First-principles data

When As on Ge's site in rutile GeO2 (P42/mnm) (in its lowest form at each charge) is calculated with DD-r²SCAN (remark: not checked against measurements), the relaxation volume (charge -1, Fermi level at the valence band top) is 10.7 Å³, the relaxation volume (charge -1, Fermi level at the conduction band bottom) is 2.3 Å³, the slope of the formation energy with tensile biaxial strain in the (001) plane (charge -1, Fermi level at the valence band top) is -194 meV/% and the slope of the formation energy with tensile strain under uniaxial stress along [100] (charge -1, Fermi level at the valence band top) is -51 meV/%. When Ti(CH3)Cp adsorbed on N/Ti-terminated TiN(100) is calculated with rev-vdW-DF2, the shortest bond from adsorbate Ti to surface N is 1.93 Å, the shortest bond from adsorbate Ti to surface Ti is 2.89 Å, the shortest bond from adsorbate C to surface Ti is 2.43 Å, the longest Ti-C bond length within the adsorbate is 2.43 Å and the longest C-C bond length within the adsorbate is 1.44 Å. When randomly placed Si atoms on Ti sites in Ti (P63/mmc) (3.1 per 100 lattice sites) is calculated with r²SCAN on PBEsol geometries, the rough share of the projected density of states at the Fermi level (on Ti) is 100 % and the rough share of the projected density of states at the Fermi level (on Si) is 0.0 %. When In-doped wurtzite AlN with In on 16.7% of cation sites ((0001) thin film, in-plane biaxial strain +1%, one Al40In8N48 quasirandom supercell, homogeneous ferroelectric switching along the path through the planar h-BN-like configuration) is calculated with DFT (PBEsol) (remark: the same calculation in r2SCAN+rVV10 missed its lab check; real films switch at far lower fields), the intrinsic coercive field from the path's steepest slope (forward) is 32.9 MV/cm and the intrinsic coercive field from the path's steepest slope (backward) is 32.9 MV/cm.